Relaxed structures from a DFT study of the reaction O-H* + Hf(NMe2)4 → O-Hf(NMe2)3* + HNMe2 (first ligand exchange) on hydroxylated wurtzite ZnO(10-10), with 3.0 terminal OH, 3.0 bridging OH and 3.0 H2O per nm²

They can include metastable forms and reference structures, such as a clean host or a free molecule. Learned potentials proposed many of the starting structures, and made any amorphous part.

A slab (C6H49HfN3O80Zn64), relaxed in r2SCAN+rVV10 with the first 88 atoms held:
203
Lattice="12.9027 0 0 0 10.3924 0 0 0 32.5" pbc="T T F"
H 1.854 4.167 6.003
H 8.318 4.17 6.008
H 1.847 9.373 6
H 8.319 9.37 6.008
H 6.069 4.037 6.57
H 12.515 4.037 6.569
H 6.075 9.238 6.571
H 12.517 9.236 6.568
O 1.286 4.003 6.761
O 5.088 4.026 6.765
O 7.744 4.007 6.762
O 11.533 4.026 6.764
O 1.282 9.206 6.76
O 5.092 9.226 6.764
O 7.747 9.205 6.763
O 11.533 9.224 6.76
H 4.942 3.122 7.176
H 11.389 3.121 7.174
H 4.946 8.321 7.171
H 11.388 8.32 7.169
H 1.544 2.453 7.562
H 7.999 2.456 7.565
H 1.546 7.647 7.561
H 8.002 7.651 7.565
O 4.84 1.925 8.349
O 11.291 1.925 8.347
Zn 1.596 5.087 8.326
Zn 8.048 5.091 8.327
O 4.841 7.121 8.347
O 11.292 7.121 8.347
Zn 1.595 10.286 8.326
Zn 8.048 10.287 8.33
Zn 4.858 0.016 8.388
Zn 11.307 0.016 8.384
O 1.598 1.899 8.387
O 8.049 1.902 8.389
Zn 4.857 5.212 8.388
Zn 11.308 5.212 8.388
O 1.599 7.095 8.386
O 8.051 7.097 8.39
Zn 3.285 2.573 9.286
Zn 6.37 2.577 9.334
Zn 9.738 2.574 9.289
Zn 12.822 2.575 9.333
O 3.223 4.545 9.29
O 9.675 4.546 9.292
Zn 3.287 7.769 9.285
Zn 6.372 7.772 9.333
Zn 9.739 7.77 9.288
Zn 12.823 7.772 9.332
O 3.223 9.742 9.289
O 9.676 9.742 9.292
O 0.008 4.541 9.365
O 6.46 4.542 9.366
O 0.007 9.737 9.365
O 6.46 9.737 9.367
O 3.217 1.942 11.145
O 9.669 1.943 11.146
O 3.217 7.139 11.144
O 9.669 7.139 11.147
O 0 1.941 11.18
O 6.451 1.942 11.181
Zn 0.002 5.164 11.217
Zn 3.221 5.161 11.169
Zn 6.453 5.164 11.218
Zn 9.673 5.161 11.171
O 0 7.138 11.18
O 6.451 7.138 11.181
Zn 0.001 10.359 11.217
Zn 3.221 10.357 11.169
Zn 6.452 10.36 11.218
Zn 9.673 10.357 11.171
Zn 1.617 2.58 12.08
Zn 4.825 2.575 12.082
Zn 8.068 2.58 12.08
Zn 11.278 2.576 12.082
O 1.624 4.546 12.136
O 4.824 4.545 12.131
O 8.075 4.546 12.136
O 11.277 4.545 12.132
Zn 1.617 7.776 12.079
Zn 4.826 7.771 12.081
Zn 8.068 7.777 12.08
Zn 11.279 7.772 12.082
O 1.623 9.742 12.136
O 4.824 9.74 12.131
O 8.075 9.743 12.136
O 11.276 9.74 12.132
O 1.597 7.159 13.948
O 1.598 1.964 13.952
O 4.846 1.963 13.958
O 8.047 1.963 13.953
O 11.289 1.959 13.957
Zn 1.611 5.191 13.986
Zn 4.846 5.178 13.989
Zn 8.055 5.189 13.993
Zn 11.285 5.182 13.983
O 4.852 7.151 13.954
O 8.048 7.158 13.953
O 11.286 7.154 13.955
Zn 1.608 10.389 13.987
Zn 4.849 10.382 13.983
Zn 8.059 10.386 13.99
Zn 11.287 10.379 13.984
Zn 3.219 2.587 14.875
Zn 6.45 2.584 14.925
Zn 9.664 2.581 14.881
Zn 12.898 2.577 14.911
O 0.001 4.554 14.918
O 3.219 4.558 14.903
O 6.455 4.562 14.944
O 9.67 4.554 14.909
Zn 3.226 7.782 14.856
Zn 6.451 7.771 14.933
Zn 9.662 7.779 14.881
Zn 12.896 7.78 14.896
O 6.456 9.75 14.928
O 0.001 9.756 14.925
O 3.223 9.752 14.891
O 9.672 9.752 14.909
O 3.206 1.954 16.718
O 9.657 1.959 16.73
Zn 3.312 5.198 16.749
O 3.211 7.157 16.701
O 9.663 7.154 16.729
Zn 3.309 10.385 16.735
O 6.451 1.954 16.796
O 12.892 1.969 16.792
Zn 6.374 5.197 16.813
Zn 9.743 5.19 16.754
Zn 12.826 5.182 16.767
O 6.454 7.166 16.811
O 12.895 7.152 16.772
Zn 6.393 10.373 16.79
Zn 9.747 10.386 16.757
Zn 12.829 10.39 16.783
Zn 4.814 2.614 17.703
Zn 11.26 2.629 17.705
O 1.616 4.505 17.69
O 4.822 4.515 17.72
O 8.07 4.515 17.71
O 11.287 4.54 17.731
Zn 1.633 7.721 17.674
Zn 4.811 7.83 17.75
Zn 11.269 7.832 17.685
O 1.621 9.722 17.678
O 4.833 9.738 17.72
O 8.075 9.705 17.707
O 11.287 9.738 17.736
Zn 1.621 2.482 17.757
Zn 8.066 2.505 17.772
Zn 8.076 7.696 17.788
H 1.644 4.989 18.538
H 8.138 5.055 18.54
H 1.675 10.262 18.512
H 8.121 10.262 18.53
H 4.722 0.517 18.906
H 11.183 0.544 18.924
H 11.231 5.723 18.876
H 4.6 5.761 18.911
O 1.926 1.417 19.333
O 4.581 1.424 19.317
O 8.38 1.423 19.336
O 11.034 1.447 19.33
O 8.478 6.632 19.347
O 11.125 6.627 19.308
O 4.469 6.675 19.27
O 1.667 6.799 19.408
H 3.602 1.438 19.523
H 10.051 1.456 19.525
H 10.144 6.655 19.524
H 0.803 6.831 19.84
H 1.353 1.57 20.089
H 7.809 1.578 20.092
H 7.973 6.826 20.141
H 6.151 7.798 20.475
H 6.071 9.568 20.548
H 0.302 8.599 20.742
Hf 3.21 6.952 20.941
C 5.848 8.639 21.102
H 5.159 3.673 21.173
H 5.777 5.33 21.293
N 4.44 8.541 21.429
H 4.281 0.241 21.706
H 2.788 3.243 21.701
C 5.078 4.616 21.737
N 3.727 5.136 21.703
C 0.399 8.358 21.806
H 6.481 8.648 22.004
N 1.575 7.562 22.064
H 12.374 7.855 22.119
H 1.763 4.598 22.219
C 4.052 9.692 22.228
C 2.778 4.193 22.259
H 0.435 9.32 22.346
H 2.983 9.672 22.44
H 5.414 4.414 22.765
H 4.591 9.719 23.188
H 3 3.953 23.31
C 1.737 7.344 23.491
H 2.646 6.768 23.698
H 0.89 6.786 23.918
H 1.816 8.293 24.045

A slab (C6H49HfN3O80Zn64), relaxed in r2SCAN+rVV10 with the first 88 atoms held:
203
Lattice="12.9027 0 0 0 10.3924 0 0 0 32.5" pbc="T T F"
H 1.854 4.167 6.003
H 8.318 4.17 6.008
H 1.847 9.373 6
H 8.319 9.37 6.008
H 6.069 4.037 6.57
H 12.515 4.037 6.569
H 6.075 9.238 6.571
H 12.517 9.236 6.568
O 1.286 4.003 6.761
O 5.088 4.026 6.765
O 7.744 4.007 6.762
O 11.533 4.026 6.764
O 1.282 9.206 6.76
O 5.092 9.226 6.764
O 7.747 9.205 6.763
O 11.533 9.224 6.76
H 4.942 3.122 7.176
H 11.389 3.121 7.174
H 4.946 8.321 7.171
H 11.388 8.32 7.169
H 1.544 2.453 7.562
H 7.999 2.456 7.565
H 1.546 7.647 7.561
H 8.002 7.651 7.565
O 4.84 1.925 8.349
O 11.291 1.925 8.347
Zn 1.596 5.087 8.326
Zn 8.048 5.091 8.327
O 4.841 7.121 8.347
O 11.292 7.121 8.347
Zn 1.595 10.286 8.326
Zn 8.048 10.287 8.33
Zn 4.858 0.016 8.388
Zn 11.307 0.016 8.384
O 1.598 1.899 8.387
O 8.049 1.902 8.389
Zn 4.857 5.212 8.388
Zn 11.308 5.212 8.388
O 1.599 7.095 8.386
O 8.051 7.097 8.39
Zn 3.285 2.573 9.286
Zn 6.37 2.577 9.334
Zn 9.738 2.574 9.289
Zn 12.822 2.575 9.333
O 3.223 4.545 9.29
O 9.675 4.546 9.292
Zn 3.287 7.769 9.285
Zn 6.372 7.772 9.333
Zn 9.739 7.77 9.288
Zn 12.823 7.772 9.332
O 3.223 9.742 9.289
O 9.676 9.742 9.292
O 0.008 4.541 9.365
O 6.46 4.542 9.366
O 0.007 9.737 9.365
O 6.46 9.737 9.367
O 3.217 1.942 11.145
O 9.669 1.943 11.146
O 3.217 7.139 11.144
O 9.669 7.139 11.147
O 0 1.941 11.18
O 6.451 1.942 11.181
Zn 0.002 5.164 11.217
Zn 3.221 5.161 11.169
Zn 6.453 5.164 11.218
Zn 9.673 5.161 11.171
O 0 7.138 11.18
O 6.451 7.138 11.181
Zn 0.001 10.359 11.217
Zn 3.221 10.357 11.169
Zn 6.452 10.36 11.218
Zn 9.673 10.357 11.171
Zn 1.617 2.58 12.08
Zn 4.825 2.575 12.082
Zn 8.068 2.58 12.08
Zn 11.278 2.576 12.082
O 1.624 4.546 12.136
O 4.824 4.545 12.131
O 8.075 4.546 12.136
O 11.277 4.545 12.132
Zn 1.617 7.776 12.079
Zn 4.826 7.771 12.081
Zn 8.068 7.777 12.08
Zn 11.279 7.772 12.082
O 1.623 9.742 12.136
O 4.824 9.74 12.131
O 8.075 9.743 12.136
O 11.276 9.74 12.132
O 1.598 7.159 13.948
O 1.598 1.964 13.952
O 4.846 1.963 13.958
O 8.046 1.963 13.954
O 11.288 1.959 13.957
Zn 1.611 5.191 13.987
Zn 4.846 5.177 13.989
Zn 8.053 5.188 13.993
Zn 11.284 5.181 13.983
O 4.853 7.15 13.954
O 8.046 7.157 13.954
O 11.284 7.153 13.954
Zn 1.608 10.389 13.986
Zn 4.849 10.382 13.983
Zn 8.058 10.386 13.99
Zn 11.286 10.38 13.984
Zn 3.219 2.587 14.875
Zn 6.45 2.584 14.927
Zn 9.663 2.581 14.882
Zn 12.898 2.577 14.909
O 0.001 4.554 14.917
O 3.219 4.558 14.905
O 6.454 4.562 14.947
O 9.669 4.554 14.909
Zn 3.228 7.781 14.855
Zn 6.45 7.77 14.934
Zn 9.661 7.778 14.881
Zn 12.894 7.779 14.893
O 6.456 9.749 14.929
O 0 9.755 14.923
O 3.223 9.751 14.889
O 9.671 9.751 14.909
O 3.205 1.955 16.719
O 9.657 1.958 16.731
O 3.214 7.155 16.7
O 9.663 7.153 16.729
Zn 3.311 10.386 16.732
O 6.45 1.954 16.799
O 12.89 1.968 16.79
Zn 3.313 5.196 16.753
Zn 6.37 5.195 16.818
Zn 9.742 5.189 16.755
Zn 12.825 5.18 16.765
O 6.452 7.165 16.813
O 12.892 7.15 16.767
Zn 6.393 10.372 16.791
Zn 9.746 10.385 16.756
Zn 12.829 10.389 16.779
Zn 4.813 2.615 17.705
Zn 11.26 2.628 17.705
O 1.614 4.504 17.69
O 4.82 4.516 17.729
O 8.069 4.513 17.712
O 11.286 4.539 17.732
Zn 1.632 7.721 17.662
Zn 11.269 7.831 17.685
O 1.622 9.723 17.672
O 4.832 9.738 17.72
O 8.075 9.703 17.705
O 11.287 9.737 17.734
Zn 1.619 2.48 17.756
Zn 8.066 2.502 17.773
Zn 8.075 7.695 17.788
Zn 4.81 7.829 17.753
H 1.639 4.989 18.536
H 8.138 5.053 18.541
H 1.675 10.265 18.506
H 8.123 10.26 18.528
H 4.72 0.516 18.905
H 11.189 0.54 18.92
H 11.233 5.724 18.877
H 4.593 5.771 18.933
O 1.918 1.41 19.329
O 4.578 1.423 19.318
O 8.386 1.417 19.334
O 11.041 1.443 19.329
O 8.481 6.634 19.347
O 11.126 6.628 19.31
O 4.465 6.687 19.284
O 1.661 6.802 19.396
H 3.6 1.433 19.525
H 10.059 1.45 19.527
H 10.145 6.656 19.524
H 0.8 6.854 19.834
H 1.337 1.553 20.082
H 7.813 1.565 20.092
H 7.971 6.825 20.139
H 6.145 7.827 20.435
H 6.083 9.597 20.518
H 0.55 8.881 20.564
Hf 3.189 7.016 20.939
C 5.858 8.668 21.069
H 5.117 3.782 21.338
N 4.454 8.582 21.417
H 2.685 3.354 21.573
C 0.498 8.632 21.63
H 4.324 0.28 21.728
H 5.727 5.417 21.654
N 3.642 5.229 21.787
H 12.394 8.231 21.83
H 1.618 4.705 22.015
C 4.972 4.685 21.954
N 1.546 7.712 22.008
H 6.502 8.665 21.963
C 2.615 4.28 22.166
H 0.573 9.584 22.182
C 4.095 9.726 22.241
H 3.032 9.712 22.478
H 5.172 4.405 22.999
H 2.692 3.993 23.226
H 4.657 9.732 23.188
C 1.506 7.461 23.437
H 2.302 6.772 23.735
H 0.547 7.016 23.745
H 1.634 8.386 24.022

A slab (C6H49HfN3O80Zn64), relaxed in r2SCAN+rVV10 with the first 88 atoms held:
203
Lattice="12.9027 0 0 0 10.3924 0 0 0 32.5" pbc="T T F"
H 1.854 4.167 6.003
H 8.318 4.17 6.008
H 1.847 9.373 6
H 8.319 9.37 6.009
H 6.069 4.037 6.57
H 12.515 4.037 6.569
H 6.075 9.238 6.571
H 12.516 9.236 6.568
O 1.286 4.004 6.761
O 5.088 4.026 6.765
O 7.744 4.007 6.762
O 11.533 4.026 6.764
O 1.282 9.206 6.76
O 5.092 9.226 6.764
O 7.748 9.205 6.763
O 11.533 9.224 6.76
H 4.942 3.122 7.176
H 11.389 3.121 7.174
H 4.946 8.321 7.171
H 11.388 8.32 7.169
H 1.544 2.453 7.562
H 7.999 2.456 7.565
H 1.546 7.647 7.561
H 8.002 7.651 7.565
O 4.84 1.925 8.349
O 11.291 1.925 8.347
Zn 1.596 5.087 8.326
Zn 8.048 5.091 8.327
O 4.842 7.121 8.347
O 11.292 7.121 8.347
Zn 1.596 10.286 8.326
Zn 8.048 10.287 8.33
Zn 4.858 0.016 8.388
Zn 11.308 0.016 8.384
O 1.598 1.9 8.387
O 8.049 1.902 8.39
Zn 4.858 5.212 8.388
Zn 11.308 5.212 8.388
O 1.599 7.095 8.386
O 8.051 7.097 8.39
Zn 3.285 2.573 9.286
Zn 6.37 2.577 9.334
Zn 9.738 2.574 9.288
Zn 12.822 2.575 9.333
O 3.223 4.545 9.29
O 9.675 4.546 9.292
Zn 3.287 7.769 9.285
Zn 6.372 7.772 9.333
Zn 9.739 7.77 9.288
Zn 12.823 7.772 9.332
O 3.223 9.742 9.289
O 9.676 9.742 9.292
O 0.008 4.541 9.365
O 6.46 4.542 9.366
O 0.007 9.737 9.365
O 6.46 9.737 9.367
O 3.217 1.942 11.145
O 9.669 1.943 11.146
O 3.217 7.139 11.144
O 9.669 7.139 11.147
O 0 1.941 11.18
O 6.451 1.942 11.182
Zn 0.002 5.164 11.217
Zn 3.221 5.161 11.169
Zn 6.453 5.164 11.218
Zn 9.673 5.161 11.171
O 0 7.138 11.18
O 6.451 7.138 11.181
Zn 0.001 10.359 11.217
Zn 3.221 10.357 11.169
Zn 6.452 10.36 11.218
Zn 9.673 10.357 11.171
Zn 1.617 2.58 12.08
Zn 4.825 2.576 12.082
Zn 8.068 2.58 12.08
Zn 11.278 2.576 12.082
O 1.624 4.546 12.136
O 4.824 4.545 12.131
O 8.075 4.546 12.136
O 11.277 4.545 12.132
Zn 1.617 7.776 12.079
Zn 4.826 7.771 12.081
Zn 8.068 7.777 12.08
Zn 11.279 7.772 12.082
O 1.624 9.742 12.136
O 4.824 9.74 12.131
O 8.075 9.743 12.136
O 11.276 9.74 12.132
O 1.596 7.159 13.947
O 1.597 1.964 13.952
O 4.845 1.962 13.957
O 8.048 1.963 13.953
O 11.29 1.959 13.957
Zn 1.61 5.191 13.986
Zn 4.846 5.179 13.988
Zn 8.056 5.189 13.992
Zn 11.286 5.183 13.984
O 4.851 7.152 13.954
O 8.048 7.158 13.952
O 11.288 7.155 13.956
Zn 1.607 10.388 13.987
Zn 4.848 10.382 13.983
Zn 8.059 10.386 13.99
Zn 11.288 10.379 13.985
Zn 3.219 2.586 14.875
Zn 6.45 2.584 14.924
Zn 9.665 2.581 14.881
Zn 12.898 2.576 14.912
O 0.002 4.554 14.919
O 3.218 4.557 14.902
O 6.456 4.561 14.941
O 9.671 4.554 14.908
Zn 3.225 7.781 14.858
Zn 6.45 7.771 14.931
Zn 9.662 7.778 14.88
Zn 12.897 7.778 14.901
O 6.456 9.75 14.926
O 0.001 9.755 14.927
O 3.222 9.751 14.89
O 9.672 9.752 14.909
O 3.205 1.952 16.717
O 9.657 1.959 16.73
Zn 3.311 5.199 16.748
O 3.207 7.157 16.702
O 9.663 7.153 16.728
Zn 3.306 10.383 16.735
O 6.451 1.954 16.795
O 12.892 1.967 16.792
Zn 6.375 5.197 16.809
Zn 9.743 5.189 16.754
Zn 12.827 5.182 16.768
O 6.453 7.166 16.808
O 12.899 7.152 16.778
Zn 6.394 10.373 16.788
Zn 9.746 10.386 16.757
Zn 12.83 10.388 16.785
Zn 4.814 2.612 17.703
Zn 11.26 2.628 17.705
O 1.616 4.505 17.691
O 4.823 4.512 17.711
O 8.07 4.515 17.71
O 11.287 4.539 17.731
Zn 1.636 7.717 17.689
Zn 4.81 7.831 17.749
Zn 11.268 7.831 17.684
O 1.621 9.72 17.682
O 4.833 9.738 17.717
O 8.075 9.704 17.706
O 11.286 9.737 17.735
Zn 1.622 2.481 17.756
Zn 8.065 2.504 17.771
Zn 8.074 7.695 17.787
H 1.648 4.982 18.542
H 8.136 5.054 18.539
H 1.675 10.259 18.516
H 8.119 10.26 18.529
H 4.722 0.513 18.898
H 11.181 0.543 18.923
H 11.228 5.72 18.872
H 4.609 5.752 18.889
O 1.929 1.42 19.333
O 4.583 1.419 19.313
O 8.379 1.425 19.336
O 11.031 1.447 19.329
O 8.474 6.632 19.347
O 11.121 6.625 19.305
O 4.476 6.663 19.256
O 1.674 6.799 19.427
H 3.603 1.436 19.519
H 10.048 1.457 19.524
H 10.141 6.652 19.521
H 0.806 6.819 19.852
H 1.363 1.581 20.093
H 7.807 1.582 20.093
H 7.97 6.827 20.141
H 6.15 7.814 20.501
H 6.027 9.581 20.559
Hf 3.234 6.893 20.947
H 5.213 3.595 20.978
H 5.834 5.255 21.017
H 0.064 8.207 20.972
C 5.819 8.652 21.117
N 4.409 8.523 21.426
C 5.184 4.545 21.536
N 3.833 5.061 21.63
H 4.194 0.219 21.684
H 2.936 3.152 21.763
C 0.311 7.983 22.014
H 6.439 8.681 22.027
N 1.611 7.372 22.138
C 3.976 9.669 22.209
C 2.961 4.115 22.298
H 1.94 4.501 22.35
H 12.41 7.346 22.414
H 2.903 9.625 22.395
H 5.617 4.353 22.529
H 0.261 8.939 22.562
H 4.492 9.717 23.181
H 3.294 3.903 23.326
C 1.956 7.196 23.54
H 2.964 6.774 23.647
H 1.263 6.51 24.051
H 1.943 8.15 24.088

A slab (C6H49HfN3O80Zn64), relaxed in r2SCAN+rVV10 with the first 88 atoms held:
203
Lattice="12.9027 0 0 0 10.3924 0 0 0 32.5" pbc="T T F"
H 1.854 4.167 6.003
H 8.318 4.17 6.008
H 1.847 9.373 6
H 8.319 9.37 6.008
H 6.069 4.037 6.57
H 12.515 4.037 6.569
H 6.075 9.238 6.571
H 12.517 9.236 6.568
O 1.286 4.003 6.761
O 5.088 4.026 6.765
O 7.744 4.007 6.762
O 11.533 4.026 6.764
O 1.282 9.206 6.76
O 5.092 9.226 6.764
O 7.747 9.205 6.763
O 11.533 9.224 6.76
H 4.942 3.122 7.176
H 11.389 3.121 7.174
H 4.946 8.321 7.171
H 11.388 8.32 7.169
H 1.544 2.453 7.562
H 7.999 2.456 7.565
H 1.546 7.647 7.561
H 8.002 7.651 7.565
O 4.84 1.925 8.349
O 11.291 1.925 8.347
Zn 1.596 5.087 8.326
Zn 8.048 5.091 8.327
O 4.841 7.121 8.347
O 11.292 7.121 8.347
Zn 1.595 10.286 8.326
Zn 8.048 10.287 8.33
Zn 4.858 0.016 8.388
Zn 11.307 0.016 8.384
O 1.598 1.899 8.387
O 8.049 1.902 8.389
Zn 4.857 5.212 8.388
Zn 11.308 5.212 8.388
O 1.599 7.095 8.386
O 8.051 7.097 8.39
Zn 3.285 2.573 9.286
Zn 6.37 2.577 9.334
Zn 9.738 2.574 9.289
Zn 12.822 2.575 9.333
O 3.223 4.545 9.29
O 9.675 4.546 9.292
Zn 3.287 7.769 9.285
Zn 6.372 7.772 9.333
Zn 9.739 7.77 9.288
Zn 12.823 7.772 9.332
O 3.223 9.742 9.289
O 9.676 9.742 9.292
O 0.008 4.541 9.365
O 6.46 4.542 9.366
O 0.007 9.737 9.365
O 6.46 9.737 9.367
O 3.217 1.942 11.145
O 9.669 1.943 11.146
O 3.217 7.139 11.144
O 9.669 7.139 11.147
O 0 1.941 11.18
O 6.451 1.942 11.181
Zn 0.002 5.164 11.217
Zn 3.221 5.161 11.169
Zn 6.453 5.164 11.218
Zn 9.673 5.161 11.171
O 0 7.138 11.18
O 6.451 7.138 11.181
Zn 0.001 10.359 11.217
Zn 3.221 10.357 11.169
Zn 6.452 10.36 11.218
Zn 9.673 10.357 11.171
Zn 1.617 2.58 12.08
Zn 4.825 2.575 12.082
Zn 8.068 2.58 12.08
Zn 11.278 2.576 12.082
O 1.624 4.546 12.136
O 4.824 4.545 12.131
O 8.075 4.546 12.136
O 11.277 4.545 12.132
Zn 1.617 7.776 12.079
Zn 4.826 7.771 12.081
Zn 8.068 7.777 12.08
Zn 11.279 7.772 12.082
O 1.623 9.742 12.136
O 4.824 9.74 12.131
O 8.075 9.743 12.136
O 11.276 9.74 12.132
O 1.599 7.158 13.946
O 1.602 1.963 13.952
O 4.847 1.961 13.957
O 8.046 1.963 13.954
O 11.289 1.957 13.955
Zn 1.614 5.189 13.987
Zn 4.847 5.182 13.987
Zn 8.054 5.189 13.992
Zn 11.285 5.183 13.981
O 4.85 7.156 13.958
O 8.044 7.159 13.955
O 11.283 7.154 13.952
Zn 1.611 10.388 13.989
Zn 4.847 10.381 13.985
Zn 8.057 10.386 13.991
Zn 11.288 10.378 13.985
Zn 3.222 2.585 14.876
Zn 6.45 2.583 14.925
Zn 9.666 2.579 14.88
Zn 12.9 2.572 14.909
O 0 4.549 14.906
O 3.224 4.558 14.903
O 6.454 4.562 14.944
O 9.67 4.553 14.904
Zn 3.221 7.782 14.863
Zn 6.45 7.774 14.935
Zn 9.661 7.779 14.879
Zn 12.895 7.781 14.89
O 0.003 9.757 14.925
O 3.224 9.753 14.902
O 6.455 9.753 14.935
O 9.671 9.752 14.909
O 3.218 1.958 16.721
O 9.662 1.958 16.729
Zn 9.746 5.188 16.748
O 3.2 7.157 16.71
O 9.661 7.152 16.727
Zn 3.311 10.39 16.748
O 6.449 1.963 16.801
O 12.894 1.96 16.787
Zn 3.305 5.194 16.751
Zn 6.38 5.195 16.81
Zn 12.832 5.181 16.753
O 6.446 7.168 16.818
O 12.888 7.151 16.757
Zn 6.39 10.38 16.796
Zn 9.75 10.385 16.757
Zn 12.834 10.383 16.787
Zn 4.816 2.634 17.71
Zn 11.269 2.627 17.703
O 1.615 4.492 17.66
O 4.826 4.542 17.743
O 8.074 4.515 17.704
O 11.291 4.539 17.724
Zn 1.618 7.714 17.701
Zn 4.796 7.832 17.725
Zn 11.271 7.828 17.677
O 1.625 9.71 17.684
O 4.835 9.74 17.739
O 8.074 9.704 17.706
O 11.287 9.734 17.736
Zn 1.622 2.489 17.753
Zn 8.072 2.507 17.769
Zn 8.078 7.694 17.789
H 1.621 5.015 18.496
H 8.151 5.066 18.528
H 1.676 10.231 18.526
H 8.126 10.263 18.528
H 4.733 0.542 18.923
H 11.192 0.544 18.927
H 11.237 5.704 18.851
H 4.643 5.779 18.903
O 1.934 1.437 19.328
O 4.59 1.448 19.33
O 8.389 1.424 19.332
O 11.042 1.449 19.329
O 1.549 6.631 19.324
O 8.486 6.615 19.335
O 11.144 6.607 19.3
O 4.443 6.681 19.284
H 3.608 1.461 19.525
H 10.059 1.458 19.523
H 10.168 6.639 19.529
H 0.639 6.612 19.646
H 1.369 1.612 20.086
H 7.819 1.583 20.089
H 7.946 6.755 20.118
H 0.694 9.787 20.686
H 6.194 7.642 20.788
Hf 3.169 6.768 20.907
H 0.267 8.092 20.945
H 0.65 3.95 20.983
C 0.878 8.91 21.331
H 2.981 3.03 21.387
N 2.284 8.569 21.398
H 2.877 0.205 21.503
H 0.323 5.601 21.54
N 2.354 5.039 21.635
C 0.948 4.721 21.718
H 4.233 4.15 21.948
C 6.115 7.415 21.854
C 3.172 3.906 22.026
C 3.011 9.649 22.045
H 6.911 6.696 22.123
H 4.079 9.433 22.081
N 4.803 6.9 22.157
H 0.48 9.163 22.325
H 6.337 8.341 22.41
H 0.678 4.336 22.711
H 2.972 3.6 23.065
H 2.662 9.813 23.077
C 4.668 6.647 23.579
H 3.676 6.251 23.808
H 5.411 5.916 23.933
H 4.809 7.564 24.172
